First-principles data

compound; symmetry; system; functional; remark; result
TaNbCN; No. 156; -1.2% uniaxial strain along [0001]; r2SCAN; -; "density of states within about 0.2 eV of the Fermi energy 0.483 states/eV per atom; Fermi-surface average of vF 3.940 10⁵ m/s; strain energy 4.091 meV per atom; uniaxial stress (tension positive) -9.779 GPa"
B2 RuAl; Pm-3m; -; LAK; -; "density of states within about 0.2 eV of the Fermi energy 0.776 states/eV per atom; Fermi-surface average of vF 5.696 10⁵ m/s"
iron nickel boride FeNiB2; No. 38; +2.25% shear strain between [001] and [010]; WC; -; "density of states within about 0.2 eV of the Fermi energy 0.448 states/eV per atom; Fermi-surface average of vF 3.052 10⁵ m/s; spin polarization P close to the Fermi level 6.58 %; maximum atom-resolved spin moment 0.945 μ_B"
Ni2GeSi; No. 11; +1.6% biaxial strain in the (100) plane, other dimensions held; PBEsol; -; density of states within about 0.2 eV of the Fermi energy 0.311 states/eV per atom
Cd3Al; P-6m2; -; LDA (VWN); doubtful; "density of states within about 0.2 eV of the Fermi energy 0.349 states/eV per atom; Fermi-surface average of vF 9.050 10⁵ m/s"
Ni-Pd-In compound Ni3PdIn2; No. 107; -; PBEsol; -; density of states within about 0.2 eV of the Fermi energy 0.521 states/eV per atom
RuZrTiN3; P3m1; -; PBE; -; density of states within about 0.2 eV of the Fermi energy 0.386 states/eV per atom
Pt2CuAl; P4/mmm; +1.5% uniaxial strain along [110]; WC; -; "density of states within about 0.2 eV of the Fermi energy 0.176 states/eV per atom; Fermi-surface average of vF 6.225 10⁵ m/s"